DFT results

| Formula | System | Method | Remark | Result |
|---|---|---|---|---|
| Si3≡Si• center with its central Si replaced by N near the interface between HfO2 and Si(001) | 0.6 Å deep in Si, interface 1, top HfO2/Si(001) interface | HISS | one site in one model; not checked against measurements | passivation reaction energy (negative if exothermic) exchanging atoms with N2 molecules and Si (Fermi level at mid-gap of Si) -0.60 eV |
| an O vacancy near the interface of amorphous HfO2 on amorphous InGa3Zn2O8 | 5.0 Å into the amorphous InGa3Zn2O8 from interface 2, at a site bonded to 2 Ga + 1 In | HISS | one site in one model; a metastable level in HSE06; includes a wider rearrangement of the stack; the same calculation in HSE06 missed its lab check | ε(+1/0) − E_VBM, a-InGa3Zn2O8 2.55 eV |
| Si(100)-2×1:H, with a single H on every dimer atom | bis(ethylcyclopentadienyl)ruthenium adsorbed on a full inhibitor layer of butylphosphonic acid (bound by BuPO3H2 + H* → PC4H10O3* + H2; 5.1 per nm²), lateral cell area: 1.18 nm² | r²SCAN+rVV10 | not checked against measurements | energy change on adsorption of the intact molecule (negative if bound) -0.61 eV |
| Mo(110), with half a layer of O in threefold hollows (2×1) | F atom (bonded to Mo; F-Mo 1.86 Å) of intact adsorbed MoF6, coverage 0.89 per nm² | PBEsol ΔSCF on r²SCAN+rVV10 geometries | not checked against measurements; partly dissociated, with a bond stretched by over 18%; at best metastable, as a reacted form is lower; a bond of the surface opens | F 1s core-level shift (CLS) from F bound to Mo in gas-phase MoF6 after conversion to the vacuum scale by adding the adsorbate-free surface's work function -4.22 eV |